Simulation summary

## ilmenite CdSnO3 (space group R-3)
PBE+D3(BJ) results
energy difference ΔE with respect to the Cm phase: -116.4 meV atom⁻¹

## Cd2SeTe (space group R3m)
bond-order (force field) results
energy difference ΔE with respect to the Cm phase: 6.07 meV atom⁻¹